Q: What does r2SCAN with a full core hole give for an O atom (neighbours Ga at 1.82 Å (which has 4 O), Zn at 1.90 Å (3 O), Zn at 1.95 Å (4 O); 3.13 Å from the defect) at an O vacancy (charge 0; the missing O was bonded to 3 Zn; nearest metals Zn at 1.6 Å, Zn at 1.7 Å, Zn at 2.1 Å, Zn at 3.0 Å and Zn at 3.0 Å) in amorphous In-Ga-Zn oxide (In:Ga:Zn = 1:1:4) (1 eV broadening, energy scale calibrated to ZnO's measured peak) (remark: such values missed their lab check; a learned potential made the glass)?
A: The photon energy at which the O K-edge absorption cross section first reaches 0.25 Mb is 531.72 eV, the absorption-weighted mean photon energy ⟨E⟩ at the O K edge from 528 to 548 eV is 538.68 eV, the O K-edge XAS peak position (1st of 3 peaks) is 536.6 eV, the O K-edge absorption peak energy (2nd of 3 peaks) is 539.9 eV and the hν at O K-edge XAS peak 3 of 3 is 542.5 eV.